Simulation summary

formula, system, functional, remark, result
manganese cluster (n = 6) on a bare InP(110) substrate, "lowest-energy structure found, unreacted with the surface", HSE06+D3(BJ)//r2SCAN+rVV10, "the same calculation in r2SCAN+rVV10 missed its lab check; a larger cell may hold a lower, longer shape; rests on an intact structure that is metastable against reacting with the surface; the program warned about an electronic state; the flat form isn't level", E_b/n relative to isolated gas-phase atoms (positive = bound) 2.39 eV
HCO/Ru(10-15) with 1.8 EtCp nm⁻² preadsorbed, surface cell area 1.69 nm², optB88-vdW//rev-vdW-DF2, the same calculation in rev-vdW-DF2 missed its lab check on clean surfaces, "energy of formation from CH4(g), H2O(g) and H2(g) 0.74 eV"